tungsten (space group Im-3m) by PBEsol + non-self-consistent spin-orbit coupling on rescaled r2SCAN geometries => bulk DOS at the Fermi level 0.411 states/(eV atom)
dimolybdenum nitride (space group I41/amd) by RPBE on rescaled r2SCAN geometries => bulk DOS at the Fermi level 0.756 states/(eV atom)
scandium trialuminide (space group Pm-3m) by PBEsol on rescaled r2SCAN geometries => bulk DOS at the Fermi level 0.310 states/(eV atom)
nickel monoaluminide (space group Pm-3m) by PBEsol on rescaled r2SCAN geometries => bulk DOS at the Fermi level 0.401 states/(eV atom)